Simulation summary

When tetragonal CaAgRuF6 [P4_2nm] is calculated with DFT-r2SCAN, the mean atomic spin moment of ruthenium including its induced spin density is 1 Bohr magnetons.

We ran DFT-r2SCAN on tetragonal MgPd5Sb [P4/mmm] and found that its interband ε2 at 3 eV is 10 and its interband ε2 at 5 eV is 5.2.

We ran DFT-r2SCAN on orthorhombic LiMgAuS2 [Pccm] and found that its mean Bader effective charge QB of Li is 0.91 e, its mean Bader effective charge QB of Mg is 1.68 e, its mean Bader effective charge QB of Au is -0.15 e and its mean Bader effective charge QB of S is -1.22 e.

We ran DFT-r2SCAN on hexagonal La3Mg3Ir2Au [P-62m] and found that its Drude plasma frequency is 3.07 eV, its r.m.s. Fermi speed is 3.55 ×10⁵ m/s, its ρλ is 20.8 ×10⁻¹⁶ Ω m², its min. plasma freq. is 2.59 eV, its maximum Drude plasma frequency is 3.86 eV and its ρ × λ (best axis) is 13.3 ×10⁻¹⁶ Ω m².